Computed values

1. Hf1 Pt2 Zr1 (space group P4mm): r²SCAN+SOC volume 19.1 Å³ per atom
2. Co5 Cr2 Ni1 (space group I4/mmm): GGA-PBEsol (remark: doubtful) volume 10.4 Å³ per atom